{"formula": "AlAs", "sg": "P42/mnm", "xc": "DFT-PBEsol", "C33 [GPa]": 134.0, "C44 [GPa]": 29.28, "Poisson's ratio (Voigt–Reuss–Hill average)": 0.343, "empirically predicted hardness H_V [GPa]": 3.489, "observed": "AlAs (zincblende, F-43m): Poisson's ratio = 0.26, Vickers hardness = 5 GPa"}